First-principles data

* 4H-SiC, P-for-C substitution next to a vanadium-for-Si substitution, 4H polytype, charge 0, spin 1, on the quasi-cubic site of C and the quasi-cubic site of Si, about C3v symmetry, nucleus: C with 4 Si at 1.93 to 1.94 Å and 1 V at 2.47 Å, 2.47 Å from the atom with the most spin: r²SCAN on HSE06 geometries spin-up minus spin-down electron count in the atom's Voronoi cell 0.029 electrons
* monoclinic HfO2 [P21/c], Ba on Hf's site, charge -1, spin 1/2, about C1 symmetry, nucleus: Hf with 7 O at 2.00 to 2.75 Å, 2.75 Å from the atom with the most spin: HSE06 (remark: this charge is never the stable one) spin-up minus spin-down electron count in the atom's Voronoi cell -0.011 electrons, p contribution to the site's PAW-sphere spin magnetisation -0.001 electrons, d-orbital spin population in the atom's PAW sphere -0.009 electrons